Computed values

beta-Si₃N₄, Be(Si) defect, substitution level 1/18 by r2SCAN (remark: doubtful: the moment doesn't fit the electron count, so bands are partly filled on this k-mesh) -> M_tot per cell 1.778 Bohr magnetons, maximum local spin moment 0.521 Bohr magnetons